First-principles data

L1₂ Al3Sc Σ3 (112)[1-10] symmetric tilt grain boundary with Ti replacing Al, boundary loaded with 1.22 solute atoms per nm²
functional: r2SCAN
minimum Ti-Al distance: 2.80 Å
minimum Ti-Sc distance: 2.97 Å
titanium solute charge by Bader partitioning: 0.75 e
grain boundary expansion relative to the clean boundary, measured along the boundary normal: -0.02 Å